Computed values

a single Mo adatom on α-cristobalite SiO2(101) with 4.9 Si-H per nm², unreacted with the surface by r2SCAN+rVV10 (remark: this method missed its lab check; rests on an intact structure that is metastable against reacting with the surface) => E_b = E_slab + E_atom − E_slab+atom 0.24 eV